Relaxed structures from a DFT study of Ti on Ga's site at the threading edge (a-type) dislocation in GaN (P63mc)

They can include metastable forms and reference structures, such as a clean host or a free molecule. Learned potentials proposed many of the starting structures, and made any amorphous part.

The defect in the dipole's cell (Ga339N340Ti, charge +1), relaxed in r2SCAN:
680
Lattice="27.1075 0 -0.0001 1.6682 27.6389 -0.0003 0 0 10.3674" pbc="T T T"
Ga 19.434 0.2 0.002
Ga 22.79 0.191 0.002
Ga 26.198 0.348 0.001
Ga 16.028 0.368 0.003
Ga 2.504 0.538 0.001
Ga 12.643 0.548 -0.001
Ga 5.902 0.698 -0.001
Ga 22.703 16.626 0.01
Ga 25.677 16.86 0
Ga 1.537 17.153 0
Ga 24.085 19.539 0.012
Ga 18.465 19.784 0.021
Ga 26.991 19.863 0.004
Ga 2.946 20.048 0.001
Ga 15.431 19.981 0.001
Ga 12.337 20.114 -0.001
Ga 17.317 22.646 0.007
Ga 14.08 22.807 -0.001
Ga 22.776 25.05 0.019
Ga 26.254 25.238 0.007
Ga 19.261 25.278 0.015
Ga 2.562 25.441 0.002
Ga 15.892 25.425 0.001
Ga 5.923 25.588 -0.001
Ga 9.241 25.638 -0.001
Ga 20.4 22.634 0.122
N 21.308 19.403 1.645
N 21.16 8.386 1.944
N 24.295 8.407 1.944
N 18.035 8.456 1.944
N 27.407 8.524 1.943
N 14.947 8.606 1.941
N 3.338 8.741 1.935
N 11.934 8.822 1.929
N 6.165 9.149 1.888
N 9.12 9.205 1.88
N 19.649 11.206 1.936
N 22.71 11.167 1.936
N 25.764 11.254 1.937
N 16.62 11.359 1.937
N 1.659 11.464 1.935
N 13.629 11.567 1.933
N 4.591 11.778 1.92
N 10.695 11.841 1.916
N 7.636 11.931 1.913
N 21.192 13.944 1.925
N 24.22 13.974 1.93
N 18.193 14.106 1.931
N 27.205 14.189 1.935
N 15.213 14.326 1.936
N 3.062 14.466 1.932
N 12.235 14.542 1.93
N 6.101 14.633 1.928
N 9.185 14.656 1.928
N 22.711 16.662 1.919
N 19.742 16.817 1.924
N 25.664 16.892 1.931
N 16.787 17.084 1.937
N 1.519 17.177 1.939
N 13.788 17.274 1.938
N 4.559 17.351 1.937
N 7.645 17.421 1.936
N 10.735 17.394 1.937
N 24.086 19.555 1.926
N 18.447 19.82 1.947
N 26.997 19.879 1.943
N 15.422 19.997 1.942
N 2.95 20.057 1.943
N 12.334 20.121 1.943
N 6.067 20.155 1.943
N 9.206 20.176 1.943
N 20.551 22.439 1.944
N 24.934 22.474 1.942
N 19.435 0.162 1.97
N 22.783 0.154 1.971
N 16.037 0.328 1.966
N 26.195 0.312 1.965
N 2.501 0.502 1.964
N 12.647 0.516 1.964
N 5.901 0.675 1.968
N 9.261 0.684 1.968
N 17.809 2.934 1.961
N 21.122 2.878 1.961
N 24.44 2.913 1.962
N 0.708 3.053 1.961
N 14.446 3.089 1.96
N 4.126 3.25 1.965
N 11.043 3.287 1.965
N 7.588 3.458 1.979
N 19.513 5.635 1.954
N 22.764 5.618 1.954
N 16.249 5.728 1.955
N 26.037 5.682 1.956
N 2.256 5.836 1.96
N 12.935 5.898 1.958
N 5.674 6.107 1.971
N 9.522 6.172 1.968
N 17.324 22.627 1.956
N 28.215 22.684 1.951
N 4.363 22.827 1.952
N 14.077 22.797 1.954
N 7.607 22.9 1.952
N 10.843 22.89 1.953
N 22.772 24.994 1.991
N 19.287 25.211 1.975
N 26.257 25.209 1.972
N 2.562 25.411 1.962
N 15.897 25.396 1.962
N 5.922 25.564 1.961
N 9.24 25.619 1.961
N 12.553 25.559 1.961
Ga 22.675 18.449 2.546
Ga 19.812 18.64 2.537
Ga 19.455 2.023 2.591
Ga 22.783 2.015 2.591
Ga 16.091 2.17 2.591
Ga 26.157 2.153 2.592
Ga 2.456 2.34 2.594
Ga 12.703 2.36 2.592
Ga 5.888 2.531 2.597
Ga 9.289 2.544 2.595
Ga 21.134 4.724 2.589
Ga 17.858 4.782 2.588
Ga 24.413 4.758 2.589
Ga 0.628 4.888 2.59
Ga 14.548 4.927 2.587
Ga 4.019 5.083 2.596
Ga 11.164 5.126 2.592
Ga 7.576 5.321 2.632
Ga 19.575 7.476 2.589
Ga 22.735 7.458 2.59
Ga 25.891 7.52 2.59
Ga 16.437 7.567 2.588
Ga 1.907 7.658 2.592
Ga 13.344 7.72 2.588
Ga 4.937 7.87 2.592
Ga 10.346 7.927 2.587
Ga 21.169 10.218 2.589
Ga 24.263 10.239 2.59
Ga 18.088 10.291 2.588
Ga 15.054 10.447 2.587
Ga 27.331 10.358 2.59
Ga 3.233 10.578 2.586
Ga 12.063 10.658 2.582
Ga 6.151 10.943 2.584
Ga 9.147 10.986 2.581
Ga 19.649 13.027 2.586
Ga 22.714 12.984 2.587
Ga 25.772 13.075 2.589
Ga 16.636 13.194 2.585
Ga 1.665 13.298 2.586
Ga 13.653 13.407 2.583
Ga 4.627 13.589 2.587
Ga 10.681 13.647 2.585
Ga 7.649 13.726 2.585
Ga 21.184 15.742 2.584
Ga 24.248 15.774 2.589
Ga 18.187 15.929 2.58
Ga 27.232 16.013 2.589
Ga 15.224 16.166 2.585
Ga 3.091 16.289 2.589
Ga 6.12 16.448 2.588
Ga 12.227 16.365 2.587
Ga 9.184 16.472 2.587
Ga 25.652 18.692 2.605
Ga 16.866 18.921 2.592
Ga 1.483 19.008 2.593
Ga 13.838 19.106 2.588
Ga 4.538 19.177 2.589
Ga 7.643 19.247 2.588
Ga 10.754 19.221 2.587
Ga 18.911 21.627 2.573
Ga 26.695 21.691 2.594
Ga 15.646 21.823 2.583
Ga 2.786 21.88 2.588
Ga 6.007 21.984 2.587
Ga 9.222 22.007 2.587
Ga 12.431 21.952 2.586
Ga 20.962 24.199 2.595
Ga 24.593 24.29 2.604
Ga 17.533 24.46 2.584
Ga 28.028 24.506 2.593
Ga 14.181 24.632 2.587
Ga 4.282 24.658 2.59
Ga 7.593 24.736 2.589
Ga 10.88 24.727 2.588
Ga 22.77 26.894 2.595
Ga 19.363 27.05 2.592
Ga 26.196 27.054 2.593
Ga 2.507 27.245 2.593
Ga 15.965 27.236 2.59
Ga 5.902 27.406 2.592
Ga 12.588 27.405 2.59
Ga 9.25 27.466 2.591
Ga 7.659 8.442 2.712
Ga 23.76 21.228 2.731
N 21.135 4.737 4.547
N 17.862 4.795 4.547
N 24.412 4.776 4.547
N 0.623 4.912 4.548
N 14.556 4.944 4.547
N 19.579 7.475 4.536
N 22.733 7.46 4.537
N 25.885 7.521 4.535
N 16.448 7.562 4.533
N 1.891 7.652 4.53
N 13.369 7.706 4.527
N 4.907 7.848 4.52
N 10.387 7.898 4.515
N 7.667 8.148 4.507
N 21.168 10.212 4.53
N 24.266 10.232 4.531
N 18.085 10.279 4.53
N 27.338 10.345 4.529
N 15.051 10.428 4.528
N 3.245 10.559 4.525
N 12.059 10.638 4.521
N 6.169 10.899 4.502
N 9.136 10.946 4.497
N 19.642 13.015 4.523
N 22.717 12.976 4.524
N 25.786 13.063 4.526
N 16.625 13.175 4.526
N 1.683 13.279 4.527
N 13.641 13.386 4.526
N 4.645 13.566 4.519
N 10.669 13.625 4.516
N 7.653 13.706 4.513
N 21.182 15.731 4.513
N 24.26 15.763 4.517
N 18.177 15.913 4.518
N 27.243 15.998 4.527
N 15.216 16.145 4.529
N 3.103 16.272 4.528
N 12.219 16.348 4.527
N 6.126 16.434 4.525
N 9.181 16.458 4.525
N 22.698 18.428 4.463
N 19.799 18.631 4.474
N 25.631 18.69 4.528
N 16.873 18.904 4.534
N 1.475 18.995 4.535
N 13.84 19.093 4.534
N 4.536 19.169 4.534
N 7.642 19.241 4.534
N 10.754 19.212 4.534
N 18.902 21.615 4.541
N 15.658 21.82 4.547
N 2.769 21.885 4.547
N 6.002 21.99 4.544
N 9.222 22.012 4.543
N 12.437 21.954 4.545
N 19.455 2.042 4.556
N 22.786 2.036 4.556
N 16.094 2.195 4.553
N 26.158 2.183 4.553
N 2.457 2.373 4.557
N 12.705 2.387 4.556
N 5.889 2.554 4.566
N 9.288 2.565 4.565
N 4.016 5.111 4.557
N 11.171 5.149 4.556
N 7.583 5.331 4.59
N 23.497 21.291 4.56
N 26.638 21.695 4.556
N 20.971 24.258 4.561
N 24.586 24.303 4.574
N 17.538 24.479 4.556
N 28.018 24.525 4.558
N 14.186 24.647 4.552
N 4.278 24.678 4.553
N 10.882 24.741 4.551
N 7.593 24.752 4.551
N 22.773 26.911 4.569
N 19.366 27.08 4.558
N 26.197 27.083 4.559
N 2.506 27.276 4.556
N 15.967 27.262 4.555
N 5.903 27.432 4.557
N 12.588 27.426 4.556
N 9.251 27.487 4.557
Ga 19.434 0.196 5.186
Ga 22.79 0.19 5.185
Ga 16.031 0.364 5.186
Ga 26.2 0.352 5.186
Ga 2.505 0.539 5.184
Ga 12.643 0.549 5.183
Ga 5.903 0.699 5.183
Ga 9.261 0.706 5.183
Ga 21.123 2.9 5.181
Ga 24.444 2.942 5.181
Ga 17.806 2.96 5.18
Ga 0.71 3.087 5.181
Ga 14.445 3.118 5.179
Ga 4.128 3.286 5.181
Ga 11.042 3.321 5.178
Ga 7.59 3.47 5.181
Ga 19.514 5.644 5.177
Ga 22.764 5.629 5.178
Ga 16.252 5.738 5.174
Ga 26.035 5.696 5.176
Ga 2.252 5.851 5.173
Ga 12.941 5.908 5.168
Ga 5.677 6.132 5.168
Ga 9.516 6.205 5.164
Ga 18.035 8.446 5.178
Ga 21.16 8.381 5.179
Ga 24.295 8.401 5.18
Ga 27.406 8.512 5.18
Ga 14.952 8.589 5.177
Ga 3.334 8.72 5.179
Ga 11.945 8.798 5.174
Ga 6.203 9.092 5.159
Ga 9.097 9.149 5.153
Ga 19.642 11.188 5.179
Ga 22.712 11.152 5.18
Ga 25.774 11.236 5.181
Ga 16.61 11.337 5.178
Ga 1.675 11.441 5.178
Ga 13.62 11.542 5.175
Ga 4.617 11.748 5.173
Ga 10.678 11.812 5.17
Ga 7.641 11.905 5.169
Ga 21.187 13.921 5.18
Ga 24.232 13.95 5.183
Ga 18.177 14.079 5.179
Ga 27.227 14.164 5.18
Ga 15.196 14.299 5.177
Ga 3.087 14.44 5.178
Ga 12.218 14.518 5.177
Ga 6.114 14.615 5.176
Ga 9.181 14.639 5.176
Ga 22.716 16.636 5.168
Ga 19.728 16.786 5.169
Ga 25.681 16.87 5.186
Ga 16.772 17.057 5.182
Ga 1.538 17.155 5.183
Ga 4.571 17.336 5.181
Ga 13.775 17.253 5.181
Ga 7.647 17.41 5.18
Ga 10.729 17.38 5.18
Ga 24.063 19.566 5.169
Ga 18.449 19.798 5.18
Ga 26.995 19.867 5.187
Ga 2.95 20.049 5.185
Ga 15.42 19.984 5.187
Ga 12.332 20.115 5.183
Ga 6.068 20.152 5.182
Ga 9.206 20.174 5.182
Ga 24.878 22.469 5.193
Ga 17.315 22.65 5.193
Ga 28.202 22.695 5.183
Ga 4.361 22.841 5.183
Ga 14.078 22.808 5.183
Ga 7.608 22.911 5.182
Ga 10.843 22.9 5.182
Ga 22.781 25.041 5.2
Ga 26.262 25.249 5.191
Ga 19.268 25.26 5.196
Ga 2.566 25.445 5.186
Ga 15.892 25.427 5.185
Ga 5.925 25.589 5.183
Ga 9.241 25.639 5.183
Ga 12.55 25.58 5.182
Ga 21.309 19.299 5.343
Ga 20.424 22.573 5.304
N 16.034 0.332 7.148
N 26.193 0.31 7.15
N 2.5 0.501 7.148
N 12.646 0.517 7.148
N 17.808 2.935 7.145
N 21.123 2.878 7.144
N 24.44 2.913 7.145
N 0.707 3.052 7.145
N 14.445 3.09 7.144
N 4.126 3.25 7.149
N 11.043 3.287 7.149
N 19.513 5.635 7.137
N 22.765 5.618 7.138
N 16.248 5.728 7.139
N 26.037 5.682 7.139
N 2.256 5.835 7.143
N 12.934 5.899 7.141
N 21.16 8.386 7.128
N 24.295 8.407 7.128
N 18.035 8.456 7.127
N 27.408 8.523 7.127
N 14.947 8.606 7.125
N 3.338 8.74 7.119
N 11.934 8.822 7.113
N 6.165 9.149 7.072
N 9.12 9.205 7.064
N 19.649 11.206 7.12
N 22.71 11.166 7.12
N 25.764 11.252 7.12
N 16.62 11.36 7.121
N 1.66 11.463 7.119
N 13.629 11.567 7.117
N 4.591 11.778 7.104
N 10.695 11.841 7.1
N 7.636 11.931 7.096
N 21.192 13.944 7.11
N 24.221 13.97 7.114
N 18.193 14.108 7.117
N 27.207 14.186 7.118
N 15.213 14.326 7.119
N 3.063 14.465 7.116
N 12.234 14.542 7.114
N 6.101 14.633 7.112
N 9.185 14.656 7.111
N 22.713 16.657 7.089
N 19.742 16.827 7.101
N 25.667 16.885 7.117
N 16.787 17.084 7.122
N 1.52 17.177 7.123
N 13.787 17.274 7.121
N 4.559 17.351 7.121
N 7.645 17.421 7.12
N 10.735 17.394 7.12
N 24.096 19.535 7.092
N 18.435 19.822 7.112
N 27.003 19.88 7.127
N 15.415 19.999 7.128
N 2.952 20.057 7.127
N 12.331 20.122 7.127
N 6.068 20.155 7.127
N 9.205 20.177 7.127
N 20.548 22.466 7.135
N 17.324 22.628 7.146
N 28.203 22.68 7.14
N 4.359 22.826 7.138
N 14.076 22.797 7.138
N 7.606 22.9 7.137
N 10.842 22.89 7.137
N 2.56 25.409 7.146
N 15.896 25.397 7.147
N 5.921 25.564 7.145
N 9.24 25.619 7.145
N 12.552 25.559 7.145
N 19.434 0.165 7.154
N 22.783 0.155 7.154
N 5.9 0.675 7.152
N 9.261 0.684 7.152
N 7.588 3.458 7.163
N 5.673 6.107 7.154
N 9.522 6.173 7.152
N 21.327 19.551 7.156
N 24.9 22.455 7.158
N 22.768 24.999 7.172
N 19.28 25.224 7.156
N 26.251 25.203 7.157
Ga 18.924 21.622 7.739
Ga 19.455 2.025 7.774
Ga 22.783 2.016 7.775
Ga 16.09 2.173 7.774
Ga 26.156 2.151 7.776
Ga 2.456 2.339 7.778
Ga 12.703 2.36 7.776
Ga 5.888 2.531 7.781
Ga 9.288 2.544 7.779
Ga 21.134 4.725 7.773
Ga 17.858 4.782 7.772
Ga 24.413 4.758 7.773
Ga 0.628 4.887 7.774
Ga 14.547 4.928 7.771
Ga 4.019 5.082 7.779
Ga 11.163 5.126 7.776
Ga 7.575 5.321 7.816
Ga 19.575 7.476 7.773
Ga 22.735 7.458 7.773
Ga 25.891 7.519 7.774
Ga 16.437 7.568 7.772
Ga 1.907 7.657 7.775
Ga 13.344 7.72 7.772
Ga 4.937 7.87 7.776
Ga 10.346 7.927 7.771
Ga 21.169 10.218 7.772
Ga 24.263 10.238 7.773
Ga 18.089 10.292 7.772
Ga 15.054 10.447 7.771
Ga 27.332 10.357 7.773
Ga 3.234 10.577 7.77
Ga 12.063 10.658 7.766
Ga 6.151 10.943 7.768
Ga 9.147 10.986 7.765
Ga 19.649 13.027 7.77
Ga 22.713 12.983 7.771
Ga 25.773 13.074 7.772
Ga 16.637 13.195 7.769
Ga 1.666 13.297 7.77
Ga 13.653 13.407 7.767
Ga 4.627 13.589 7.77
Ga 10.681 13.647 7.769
Ga 7.649 13.726 7.769
Ga 21.183 15.746 7.761
Ga 24.247 15.77 7.772
Ga 18.191 15.933 7.768
Ga 27.234 16.01 7.772
Ga 15.224 16.166 7.769
Ga 3.092 16.289 7.772
Ga 6.12 16.448 7.772
Ga 12.227 16.365 7.77
Ga 9.183 16.471 7.771
Ga 22.7 18.428 7.751
Ga 19.792 18.65 7.752
Ga 25.655 18.692 7.769
Ga 16.866 18.925 7.767
Ga 1.485 19.008 7.775
Ga 13.835 19.105 7.772
Ga 4.539 19.177 7.773
Ga 7.643 19.247 7.772
Ga 10.753 19.221 7.771
Ga 26.671 21.684 7.779
Ga 15.648 21.824 7.765
Ga 2.779 21.879 7.772
Ga 6.005 21.984 7.771
Ga 9.221 22.007 7.771
Ga 12.431 21.952 7.769
Ga 20.949 24.217 7.768
Ga 24.579 24.284 7.787
Ga 17.534 24.461 7.765
Ga 28.023 24.503 7.776
Ga 14.181 24.632 7.771
Ga 4.28 24.658 7.773
Ga 7.593 24.736 7.773
Ga 10.88 24.727 7.772
Ga 22.769 26.896 7.777
Ga 26.193 27.05 7.777
Ga 19.359 27.057 7.772
Ga 2.505 27.243 7.777
Ga 15.965 27.237 7.773
Ga 5.901 27.406 7.775
Ga 12.588 27.405 7.774
Ga 9.25 27.466 7.775
Ga 7.659 8.441 7.896
Ga 23.655 21.197 7.868
N 19.455 2.044 9.74
N 22.786 2.036 9.74
N 16.092 2.198 9.737
N 26.157 2.18 9.737
N 2.456 2.371 9.74
N 12.705 2.386 9.74
N 5.889 2.554 9.749
N 9.288 2.564 9.749
N 21.135 4.737 9.731
N 17.862 4.796 9.73
N 24.412 4.776 9.731
N 0.623 4.91 9.732
N 14.556 4.945 9.73
N 4.015 5.11 9.741
N 11.171 5.149 9.739
N 19.579 7.476 9.72
N 22.733 7.46 9.72
N 25.885 7.52 9.719
N 16.448 7.563 9.717
N 1.891 7.651 9.714
N 13.369 7.707 9.711
N 4.907 7.847 9.704
N 10.388 7.898 9.698
N 7.667 8.148 9.691
N 21.168 10.212 9.714
N 24.266 10.232 9.714
N 18.085 10.28 9.713
N 27.338 10.345 9.713
N 15.052 10.43 9.712
N 3.245 10.559 9.709
N 12.059 10.639 9.705
N 6.17 10.899 9.686
N 9.137 10.947 9.681
N 19.642 13.015 9.707
N 22.716 12.976 9.708
N 25.785 13.063 9.71
N 16.629 13.179 9.71
N 1.683 13.279 9.71
N 13.642 13.387 9.71
N 4.645 13.566 9.702
N 10.67 13.626 9.7
N 7.653 13.706 9.697
N 21.182 15.732 9.691
N 24.25 15.764 9.702
N 18.197 15.924 9.706
N 27.242 15.998 9.71
N 15.222 16.147 9.713
N 3.102 16.272 9.711
N 12.221 16.349 9.711
N 6.126 16.435 9.709
N 9.182 16.458 9.708
N 22.674 18.406 9.693
N 19.855 18.639 9.69
N 25.623 18.685 9.704
N 16.897 18.906 9.717
N 1.468 18.994 9.719
N 13.848 19.092 9.719
N 4.533 19.169 9.719
N 7.642 19.241 9.718
N 10.757 19.213 9.718
N 23.364 21.23 9.739
N 18.936 21.596 9.722
N 26.597 21.683 9.739
N 15.665 21.818 9.73
N 2.756 21.883 9.731
N 5.998 21.989 9.728
N 9.222 22.012 9.727
N 12.44 21.953 9.728
N 20.963 24.29 9.741
N 17.543 24.474 9.741
N 28.01 24.52 9.741
N 14.187 24.646 9.736
N 4.275 24.677 9.736
N 10.882 24.74 9.734
N 7.592 24.751 9.734
N 19.362 27.091 9.741
N 26.192 27.074 9.744
N 2.503 27.273 9.74
N 15.967 27.261 9.739
N 5.902 27.431 9.741
N 12.588 27.426 9.74
N 9.25 27.486 9.741
N 7.582 5.331 9.773
N 24.563 24.285 9.757
N 22.773 26.915 9.752
Ga 9.516 6.205 10.347
Ga 6.204 9.092 10.342
Ga 9.097 9.149 10.336
Ti 21.39 19.676 10.253
Ga 9.261 0.706 10.366
Ga 21.123 2.901 10.365
Ga 24.444 2.942 10.365
Ga 17.806 2.961 10.364
Ga 0.709 3.085 10.365
Ga 14.445 3.12 10.363
Ga 4.128 3.285 10.365
Ga 11.042 3.321 10.362
Ga 7.589 3.47 10.365
Ga 19.514 5.644 10.361
Ga 22.764 5.629 10.362
Ga 16.252 5.738 10.358
Ga 26.035 5.696 10.36
Ga 2.251 5.85 10.356
Ga 12.941 5.909 10.352
Ga 5.677 6.131 10.352
Ga 18.035 8.447 10.362
Ga 21.16 8.381 10.363
Ga 24.295 8.401 10.363
Ga 27.406 8.512 10.364
Ga 14.952 8.59 10.361
Ga 3.334 8.72 10.363
Ga 11.945 8.798 10.358
Ga 19.643 11.189 10.363
Ga 22.712 11.152 10.364
Ga 25.774 11.236 10.365
Ga 16.612 11.339 10.361
Ga 1.675 11.441 10.362
Ga 13.621 11.542 10.358
Ga 4.617 11.748 10.356
Ga 10.679 11.812 10.354
Ga 7.641 11.905 10.353
Ga 21.186 13.922 10.361
Ga 24.231 13.95 10.366
Ga 18.182 14.087 10.36
Ga 27.227 14.162 10.364
Ga 15.198 14.3 10.361
Ga 3.087 14.44 10.362
Ga 12.219 14.518 10.361
Ga 6.114 14.615 10.36
Ga 9.181 14.639 10.359
Ga 19.754 16.81 10.364
Ga 16.782 17.054 10.364
Ga 4.57 17.336 10.365
Ga 13.779 17.252 10.365
Ga 7.648 17.411 10.363
Ga 10.73 17.38 10.364
Ga 6.067 20.152 10.366
Ga 9.207 20.173 10.365
Ga 24.82 22.443 10.357
Ga 28.182 22.689 10.363
Ga 4.354 22.839 10.366
Ga 7.606 22.911 10.365
Ga 10.844 22.899 10.365
Ga 12.551 25.58 10.366
